Calculated properties

Sn(100)/1L-Bi2Se3 junction
functional: r2SCAN+rVV10 with HSE06 band edges
remark: this method failed a lab check: a barrier's change between two contacts, against spectra
Schottky barrier Φp: 1.699 eV

interface between Nb3Rh and a-Al2O3
functional: r2SCAN with HSE06 band edges
remark: a learned potential made the glass; doubtful
Schottky barrier Φp: 4.317 eV

interface between largely disordered Tl3Sr and a-Al2O3, with 2 interfacial O atoms per nm²
functional: r2SCAN with HSE06 band edges
remark: a learned potential made the glass; doubtful
Schottky barrier Φp: 4.236 eV

Rh(100)/1L-PbI2 junction
functional: r2SCAN+rVV10 with HSE06 band edges
remark: the sheet didn't stay whole; this method failed a lab check: a barrier's change between two contacts, against spectra
Schottky barrier Φp: 1.294 eV

interface between SnW and a-Al2O3
functional: r2SCAN with HSE06 band edges
remark: a learned potential made the glass; doubtful
Schottky barrier Φp: 4.018 eV

interface between a-Ge0.9Be0.1O1.9 and 4H-SiC
functional: r2SCAN with hybrid band edges
remark: a learned potential made the glass
VBO (4H-SiC − Ge0.9Be0.1O1.9): 3.519 eV

interface between crystalline AlOs and a-Al2O3, with 7 interfacial O atoms per nm²
functional: r2SCAN with HSE06 band edges
remark: a learned potential made the glass; doubtful
Schottky barrier Φp: 3.965 eV

interface between HfPt and a-Al2O3
functional: r2SCAN with HSE06 band edges
remark: a learned potential made the glass; doubtful
Schottky barrier Φp: 4.421 eV

interface between Ta3Sn and a-Al2O3
functional: r2SCAN with HSE06 band edges
remark: a learned potential made the glass; doubtful
Schottky barrier Φp: 4.044 eV

interface between Co3Ag and a-SiO2
functional: r2SCAN with HSE06 band edges
remark: a learned potential made the glass; doubtful
Schottky barrier Φp: 5.323 eV

interface between largely disordered Zr3Tc and a-Al2O3, with 7 interfacial O atoms per nm²
functional: r2SCAN with HSE06 band edges
remark: a learned potential made the glass; doubtful
Schottky barrier Φp: 5.251 eV

interface between a-Ho0.7Si0.3O1.65 and 4H-SiC
functional: r2SCAN with hybrid band edges
remark: a learned potential made the glass; 4f levels left out
VBO (4H-SiC − Ho0.7Si0.3O1.65): 2.19 eV

NiW on amorphous Al2O3
functional: r2SCAN with HSE06 band edges
remark: a learned potential made the glass; doubtful
Schottky barrier Φp: 4.171 eV

interface between crystalline HfMg and a-ZrO2
functional: r2SCAN with HSE06 band edges
remark: a learned potential made the glass; doubtful
Schottky barrier Φp: 4.269 eV

crystalline MoNi on amorphous HfO2 with 4.5 O/nm² between them
functional: r2SCAN with HSE06 band edges
remark: a learned potential made the glass; doubtful
Schottky barrier Φp: 3.357 eV

interface between largely disordered AuRu and a-HfO2, with 7 interfacial O atoms per nm²
functional: r2SCAN with HSE06 band edges
remark: a learned potential made the glass; doubtful
Schottky barrier Φp: 1.937 eV